First-principles data

Ta2CoSi2 (C2/m), (100) surface, 16.8 Å film by DFT-PBEsol → density of states within about 0.2 eV of the Fermi level 0.606 states/eV per atom